Simulation summary

crystal & system & method & remark & result \\
\hline
isolated Rh⁰–Ag⁰ atom pair & lowest electronic state found, relative to the separate atoms & scalar-relativistic MP2 & not checked against measurements & interaction energy (0.4 Å apart) 5738.2 eV; interaction energy (0.5 Å apart) 3031.2 eV; interaction energy (0.6 Å apart) 1730.4 eV; interaction energy (0.7 Å apart) 993.9 eV; interaction energy (0.8 Å apart) 573.8 eV; interaction energy (0.9 Å apart) 344.1 eV \\
substrate-free ZrO2 film with a thickness of 6 cation layers, cut parallel to the (001) plane of the polar Pca21 crystal & polar axis c, with 1 × (O replaced by NH) on each face per 27 Å² cell, faces named by its polarization as cut & r²SCAN+rVV10 & not checked against measurements; the film left that phase as it relaxed, and what it became depends on the search & excess stress per face along the cell's 5.06 Å edge (positive if tensile) -0.14 N/m; excess stress per face perpendicular to the cell's 5.06 Å edge (positive if tensile) 4.43 N/m; magnitude of the shear excess stress per face along the cell's 5.06 Å edge 4.80 N/m \\
the gas-phase ion-pair formation e⁻ + NBr3 → NBr2⁺ + Br⁻ + e⁻ & - & r²SCAN-D4//ωB97X-D3(BJ) & not checked against measurements & thermochemical threshold energy at 0 K 7.27 eV \\
amorphous WO3 with 4.1 OH per nm² (a model of tungsten's native oxide) versus amorphous HfO2 with 6.7 OH per nm² & initial uptake of tetrakis(dimethylamido)hafnium after the inhibitor trimethoxy(propyl)silane (100 Pa; a full layer wherever it stays), precursor at 10 Pa & transition-state theory on r²SCAN+rVV10 (no better than guessing on published processes) & this method missed its lab check on sticking probabilities; first steps on ideal surfaces, not a film's selectivity; one patch of a glass that a learned potential made; the limits are for a further step that takes 1 s or no time; this approach missed its lab check on selectivity; uptake on oxidised W is rough & lower limit of log10 of the uptake rate on oxidised W over that on HfO2 (150 °C) -0.7; upper limit of log10 of the uptake rate on oxidised W over that on HfO2 (150 °C) 11.1 \\
gaseous AsHEt & name: ethylhydridoarsenic & ωB97M-V without VV10//ωB97X-D3(BJ) & - & dipole moment 1.07 D \\
electron-impact dissociative attachment of CHF=CF gas producing C2F2 + H⁻ & parent molecule: 1,2-difluorovinyl radical & B2GP-PLYP-D3(BJ)//ωB97X-D3(BJ) & not checked against measurements & thermochemical threshold energy at 0 K 2.12 eV \\
amorphous HfO2 on amorphous InGaZn4O7 & Hf atom (bonded to 6 O at 1.98 to 2.20 Å; 1.7 Å into the amorphous HfO2 from the interface) in a stack & r²SCAN ΔSCF on HSE06 geometries & atoms' shifts narrowly missed their lab check; one small model of the interface; the frozen core made Hf's shifts 21% too large in test molecules & core-level Hf 4f binding-energy shift (relative to the mean line inside the amorphous HfO2) -0.10 eV \\
OH-terminated amorphous SiO2 (4.1 OH nm⁻²) & reaction [C2H2N3]* + Ru(tmm)(CO)3 → [C2H2N3]Ru(tmm)(CO)2* + CO (Ru(tmm)(CO)3 = tricarbonyl(trimethylenemethane)ruthenium) at a full inhibitor layer of 1,2,4-triazole (bound by triazole + OH* → C2H2N3* + H2O; 3.4 per nm²), less one molecule per cell,, 1.45 nm² cell, gas at 10 Pa & transition-state theory on r²SCAN+rVV10 & not checked against measurements; from a constrained structure, not a true saddle; one patch of a glass that a learned potential made; the slab has a lower form; with estimated vibrations & log10 of the net rate per site in s⁻¹, ignoring competing reactions (150 °C) -16.7; log10 of the net rate per site in s⁻¹, ignoring competing reactions (250 °C) -13.7; log10 of the net rate per site in s⁻¹, ignoring competing reactions (350 °C) -11.6 \\